First-principles data

We ran r²SCAN on r²SCAN+rVV10 geometries on a C atom (in C5H12CuNO; bonded to 3 H and N; 1.3 Å above the adsorbate-free surface's top heavy atom) of the adsorbed product of the step O-H* + Cu(dmap)2 → O-Cu(dmap)* + Hdmap (dmap = 1-dimethylamino-2-propoxo) on α-cristobalite SiO2(101) with 4.9 single silanols per nm² (coverage 0.61 per nm²) (remark: the product may have lower forms) and found that its Bader atomic charge q(C) in the electronic ground state is 0.33 e, its C Bader charge (core-hole state, incl. hole charge) is -0.76 e and its core-hole-induced increase in the adsorbate's Bader electron count (overestimates CT) is 0.10.